First-principles data

crystal  symmetry  case  method  remark  result
Ag2AlBO4  I-4, no. 82  hole transport  HSE06+SOC  The holes are so heavy that they may hop rather than move in bands, which the calculation assumes  Seebeck coefficient at 300 K (doping 1e+18 per cm³) 822 μV/K; Seebeck coefficient at 300 K (doping 1e+19 per cm³) 623 μV/K; Seebeck coefficient at 300 K (doping 1e+20 per cm³) 425 μV/K; Seebeck coefficient at 300 K (doping 1e+21 per cm³) 227 μV/K
CaAg2Te2  P-3m1  -  r2SCAN+rVV10  -  rms displacement along one axis at 298 K (Ag) 0.164 Å; rms displacement along one axis at 298 K (Ca) 0.132 Å; rms displacement along one axis at 298 K (Te) 0.120 Å
Sr4MgFe2O6S2  P-4m2, no. 115  evaluated at temperature T = 600 K  r2SCAN  -  lattice thermal conductivity (a) 3.0 W/(m K); lattice thermal conductivity (b) 3.0 W/(m K); lattice thermal conductivity (c) 1.3 W/(m K)
As2TeSe2  R-3m, no. 166  hole transport  HSE06+SOC  -  Seebeck coefficient at 600 K (doping 1e+18 per cm³) 367 μV/K; Seebeck coefficient at 600 K (doping 1e+19 per cm³) 428 μV/K; Seebeck coefficient at 600 K (doping 1e+20 per cm³) 243 μV/K; Seebeck coefficient at 600 K (doping 1e+21 per cm³) 98 μV/K
MnSO4  Pmn21, no. 31  evaluated at temperature T = 600 K  r2SCAN+U  -  frequency below which heat is carried (50%) 65 cm-1; frequency below which heat is carried (90%) 197 cm-1
Si3As4  P-43m, no. 215  -  r2SCAN  -  static dielectric constant 14.5
Ta3SiC  Cmcm  -  r2SCAN  -  rms displacement at 298 K (Ta, a) 0.049 Å; rms displacement at 298 K (Ta, b) 0.056 Å; rms displacement at 298 K (Ta, c) 0.051 Å; rms displacement at 298 K (Si, a) 0.056 Å; rms displacement at 298 K (Si, b) 0.062 Å; rms displacement at 298 K (Si, c) 0.058 Å
Ca3ZnON2  P4/mmm, no. 123  electron carriers  r2SCAN+SOC  The undoped crystal's own electrons and holes change the coefficient by 10 μV/K or more up to 10¹⁹ per cm³ at 900 K, and the second set's often at heavier doping and lower temperature too. Those values hang on the gap, and on giving electrons and holes the same relaxation time. r2SCAN usually makes a gap too narrow. HSE06 gives these bands a gap of 1.47 eV  highest power factor over relaxation time (300 K) 12 ×10¹⁰ W/(m K² s); highest power factor over relaxation time (600 K) 28 ×10¹⁰ W/(m K² s); highest power factor over relaxation time (900 K) 42 ×10¹⁰ W/(m K² s)